DFT results

## water-solvated [MoO2(C3H5O3)(OH)(H2O)] complex, distorted octahedral, singlet, ligand bound by 1 alcohol O and 1 carboxyl O, protonated at carboxyl O; ligand, in any protonation state: L-lactate
ωB97M-V/SMD//B3LYP-D4 with no outer waters results
Wiberg bond order from Mo to the ligand's alcohol O: 0.71
Mo–O(carboxy) WBI: 0.18
smallest Mo–O(oxo) WBI: 1.69
largest Mo=O Wiberg bond index: 1.71
Mo-OH bond order (Wiberg): 0.75
Wiberg bond order between Mo and coordinated water: 0.16